r²SCAN+U+rVV10 gives the lead vanadium chloride Pb$_{2}$VCl$_{6}$ [R$\bar{3}$, #148] an EFG V$_{zz}$ (Cl) of -3.92 ×10²¹ V/m², an EFG asymmetry parameter η at the Cl site of 0.36, a Cl quadrupolar coupling constant C$_{Q}$ (absolute value) of 7.75 MHz and a highest zero-field quadrupole resonance frequency of the Cl nuclei of 3.96 MHz.
r2SCAN meta-GGA predicts that FeTlC$_{3}$O$_{4}$N [P2$_{1}$3, #198] has an EFG V$_{zz}$ (Tl) of 6.85 ×10²¹ V/m², an EFG asymmetry parameter η at the Tl site of 0.00, an EFG V$_{zz}$ (Fe) of 1.31 ×10²¹ V/m², an EFG asymmetry parameter η at the Fe site of 0.00, an EFG V$_{zz}$ (C) of -6.38 ×10²¹ V/m² and an EFG asymmetry parameter η at the C site of 0.06.
r2SCAN meta-GGA gives the europium gadolinium beryllium oxide EuGd$_{2}$BeO$_{5}$ [P2$_{1}$/c, #14] an EFG V$_{zz}$ (Eu) of 8.53 ×10²¹ V/m², an EFG asymmetry parameter η at the Eu site of 0.17, a Eu quadrupolar coupling constant C$_{Q}$ (absolute value) of 186 MHz, a highest zero-field quadrupole resonance frequency of the Eu nuclei of 55.6 MHz, an EFG V$_{zz}$ (Be) of -0.20 ×10²¹ V/m² and an EFG asymmetry parameter η at the Be site of 0.91.
r2SCAN meta-GGA gives CaLa3Ga4 [P4/mmm] an EFG V$_{zz}$ (Ca) of 0.24 ×10²¹ V/m², an EFG asymmetry parameter η at the Ca site of 0.00, a Ca quadrupolar coupling constant C$_{Q}$ (absolute value) of 0.236 MHz, a highest zero-field quadrupole resonance frequency of the Ca nuclei of 0.051 MHz, an EFG V$_{zz}$ (Ga) of 1.24 ×10²¹ V/m² and an EFG asymmetry parameter η at the Ga site of 0.40.
r2SCAN meta-GGA gives Y$_{2}$Ni$_{2}$Cu intermetallic [Immm, #71] an EFG V$_{zz}$ (Cu) of 5.33 ×10²¹ V/m², an EFG asymmetry parameter η at the Cu site of 0.57, a Cu quadrupolar coupling constant C$_{Q}$ (absolute value) of 28.4 MHz and a highest zero-field quadrupole resonance frequency of the Cu nuclei of 14.9 MHz.
r2SCAN meta-GGA predicts that Hf$_{3}$NiCu$_{2}$Al$_{3}$ intermetallic [P$\bar{6}$2m, #189] has an EFG V$_{zz}$ (Al) of 0.66 ×10²¹ V/m², an EFG asymmetry parameter η at the Al site of 0.12, an Al quadrupolar coupling constant C$_{Q}$ (absolute value) of 2.35 MHz and a highest zero-field quadrupole resonance frequency of the Al nuclei of 0.702 MHz.
r2SCAN meta-GGA predicts that the lanthanum copper silicide LaCuSi [P6$_{3}$/mmc, #194] has an EFG V$_{zz}$ (La) of -4.80 ×10²¹ V/m², an EFG asymmetry parameter η at the La site of 0.00, a La quadrupolar coupling constant C$_{Q}$ (absolute value) of 23.9 MHz, a highest zero-field quadrupole resonance frequency of the La nuclei of 5.12 MHz, an EFG V$_{zz}$ (Cu) of 9.41 ×10²¹ V/m² and an EFG asymmetry parameter η at the Cu site of 0.00.
r2SCAN meta-GGA gives MgNiSn3 [C2/m] an EFG V$_{zz}$ (Mg) of -0.63 ×10²¹ V/m², an EFG asymmetry parameter η at the Mg site of 0.39, a Mg quadrupolar coupling constant C$_{Q}$ (absolute value) of 3.04 MHz, a highest zero-field quadrupole resonance frequency of the Mg nuclei of 0.887 MHz, an EFG V$_{zz}$ (Ni) of -0.81 ×10²¹ V/m² and an EFG asymmetry parameter η at the Ni site of 0.08.
r²SCAN+U gives Fe2(HPO3)F2 [Pnma] an EFG V$_{zz}$ (Fe) of 20.0 ×10²¹ V/m², an EFG asymmetry parameter η at the Fe site of 0.28, an EFG V$_{zz}$ (H) of 1.76 ×10²¹ V/m², an EFG asymmetry parameter η at the H site of 0.01, a H quadrupolar coupling constant C$_{Q}$ (absolute value) of 0.122 MHz and a highest zero-field quadrupole resonance frequency of the H nuclei of 0.092 MHz.
r2SCAN meta-GGA predicts that CuAu6In3 [R-3] has an EFG V$_{zz}$ (In) of -7.32 ×10²¹ V/m², an EFG asymmetry parameter η at the In site of 0.12, an In quadrupolar coupling constant C$_{Q}$ (absolute value) of 137 MHz and a highest zero-field quadrupole resonance frequency of the In nuclei of 22.8 MHz.
r2SCAN meta-GGA gives the silver zinc palladium fluoride AgZnPdF$_{6}$ [C2/c, #15] an EFG V$_{zz}$ (Ag) of -4.51 ×10²¹ V/m², an EFG asymmetry parameter η at the Ag site of 0.59, an EFG V$_{zz}$ (Zn) of 3.06 ×10²¹ V/m², an EFG asymmetry parameter η at the Zn site of 0.05, a Zn quadrupolar coupling constant C$_{Q}$ (absolute value) of 9.03 MHz and a highest zero-field quadrupole resonance frequency of the Zn nuclei of 2.71 MHz.
r2SCAN meta-GGA predicts that ZrZnIn intermetallic [C2/m, #12] has an EFG V$_{zz}$ (Zr) of -4.09 ×10²¹ V/m², an EFG asymmetry parameter η at the Zr site of 0.16, a Zr quadrupolar coupling constant C$_{Q}$ (absolute value) of 17.4 MHz, a highest zero-field quadrupole resonance frequency of the Zr nuclei of 5.20 MHz, an EFG V$_{zz}$ (Zn) of 3.31 ×10²¹ V/m² and an EFG asymmetry parameter η at the Zn site of 0.78.